| compound | case | theory | remark | solute segregation energy, referenced to a substitutional site in bulk NiSi (negative values favour segregation) [eV] |
|---|---|---|---|---|
| S replacing Ni at the (111) twin boundary in NiSi with the MnP structure | X_Ni substitutional at the GB, distance to GB plane 0.3 Å, one X atom per 1.14 nm² | DFT-r2SCAN | not checked against measurements; the solute relaxes over 1 Å off that site | -1.04 |